PdGa7 (Fm-3m) / optB86b-vdW / ΔHf -0.07 eV per atom
Ca2CuZn3 (R-3m) / PET-MAD-S 1.6 (machine-learned potential) / ΔHf -0.23 eV per atom
Sr2Zn2Al (Immm) / HSE06 / ΔHf -0.22 eV per atom
cuprous nitrate (CuNO3) (R-3c) / r²SCAN / ΔHf -0.29 eV per atom
Cr6AlGaN2 (Fm-3m) / PBEsol / ΔHf -0.37 eV per atom
Sn2Ge4SiC (Fmm2) / rSCAN (remark: doubtful: it includes the strain energy of another functional's geometry) / ΔHf 0.32 eV per atom
Cd4S2SeTe (Cm) / r²SCAN / ΔHf -0.72 eV per atom
RuPtAgAl (F-43m) / HSE06 / ΔHf -0.21 eV per atom